AlCd₂AgO₄ (I4̄2m, No. 121) by r2SCAN meta-GGA => net magnetic moment 0.0 μB/atom
NaRh6Sb4 (P-6m2) by r2SCAN+rVV10 => net magnetic moment 0.0 μB/atom
Ag₂S₃ (Fdd2, No. 43) by r2SCAN+rVV10 => net magnetic moment 0.0 μB/atom
bismuth diselenide (C2/m, No. 12) by rev-vdW-DF2 => net magnetic moment 0.0 μB/atom
Pr2W3O12 (C2/c) by HSE06 hybrid DFT (remark: 4f moments left out) => net magnetic moment 0.0 μB/atom
stannite InZn₂CuS₄ (I4̄2m, No. 121) by HSE06+D3 => net magnetic moment 0.0 μB/atom
Zn₂BaO₃ (Cmc2₁, No. 36) by HSE06 hybrid DFT => net magnetic moment 0.0 μB/atom
Bi₂SnCd (I4̄2d, No. 122) by r2SCAN+rVV10 => net magnetic moment 0.0 μB/atom
Ga₈Os₃Lu₃Sb (Pm3̄m, No. 221) by r2SCAN meta-GGA => net magnetic moment 0.0 μB/atom
Sr2AlNbO6 (Fm-3m) by r2SCAN+rVV10 => net magnetic moment 0.0 μB/atom
In₂Sr (P6₃/mmc, No. 194) by optB86b-vdW => net magnetic moment 0.0 μB/atom
Hf4ZrN5 (I4/m) by DFT (PBEsol) => net magnetic moment 0.0 μB/atom